First-principles data

[r²SCAN+rVV10] EuAgSb (P63/mmc): elastic constant (C11) = 128 GPa, elastic constant (C12) = 51.7 GPa, elastic constant (C13) = 29.0 GPa, elastic constant (C33) = 52.5 GPa, elastic constant (C44) = 33.0 GPa
[r²SCAN] Zr2MnZn (P4/mmm): unscreened plasma energy of free electrons = 3.68 eV, least unscreened plasma energy over polarisations = 2.33 eV, lowest plasmon = 15.52 eV, plasmonic quality −ε1/ε2 at 633 nm = 0.00, sunlight absorbed by an opaque piece = 44 %, daylight through a 10 nm film = 27 %